Calculated properties

K2BiSbO4 in C2 by r2SCAN → electron effective mass 0.61 m_e
Ge3Si in C2/m, +1.5% [100] uniaxial strain, lateral dimensions fixed by r2SCAN (remark: doubtful) → electron effective mass 0.13 m_e
Y3ScO6 in R3, under uniaxial strain of -0.8% in the [0001] direction by r2SCAN+D3(BJ)-ATM → electron effective mass 0.74 m_e
Pb2MgSe3 in Immm, biaxially strained by +1% in the (001) plane by EV93 (remark: doubtful) → electron effective mass 0.24 m_e
ZnGa2S2TeSe in P1 by PBEsol+D3(BJ) → electron effective mass 0.16 m_e
NaCa2BiO5 in Immm by mBJ → electron effective mass 0.95 m_e
Xe in Fm-3m, at 4 GPa by r2SCAN+D3(BJ) → electron effective mass 0.44 m_e
K2Au2TiSe4 in C222 by rSCAN → electron effective mass 0.48 m_e
Ga3AlBN5 in R3m by LDA → electron effective mass 0.29 m_e
CdCr2S4 thiospinel by PBEsol (remark: doubtful: the gap is so narrow that the bands may be inverted) → electron effective mass 0.21 m_e
ZrSn2PtS8 in P3m1, under uniaxial strain of +2% in the [1-100] direction by rev-vdW-DF2 (remark: doubtful) → electron effective mass 0.61 m_e
Cd2AlIn3Se8 in R-3m by BEEF-vdW → electron effective mass 0.06 m_e
Ga4TeS3 in Pm, applied [100]–[010] shear of +1.12% by HSE06+D3 → electron effective mass 0.24 m_e
C8H6I4 in P-1, under 6 GPa by r2SCAN+D3(BJ) → electron effective mass 1.54 m_e
GaO in Imm2 by HSE12s → electron effective mass 0.27 m_e
TlYbO2 in R-3m by PBEsol → electron effective mass 0.61 m_e
C14H8N2 in P21 by r2SCAN+rVV10 (remark: doubtful: this method may have relaxed the cell to another structure than the given one) → electron effective mass 2.25 m_e
Ca2C3 in Pnnm by LDA (remark: doubtful) → electron effective mass 0.73 m_e
CSe2 in P42/mnm, under 3 GPa by HISS → electron effective mass 0.59 m_e
Na8Mo2N4SO3 in P1, under 7.5 GPa by PBEsol → electron effective mass 1.02 m_e
Sr2V2O7 in Cmcm by PBEsol → electron effective mass 0.97 m_e
C16H4Br4N4 in P-1 by LDA (remark: doubtful) → electron effective mass 3.22 m_e
BaCaCu4O6 in P21/m by r2SCAN → electron effective mass 1.08 m_e
BaSe2Te in P-421m by r2SCAN → electron effective mass 0.70 m_e